CuNbHf (P4/nmm, no. 129) / LDA (remark: doubtful: it includes the strain energy of another functional's geometry) / formation energy -0.09 eV per atom
SnHf2Ba3O9 (P-3m1, no. 164) / r2SCAN+D3(BJ)-ATM (remark: doubtful: it includes the strain energy of another functional's geometry) / formation energy -3.32 eV per atom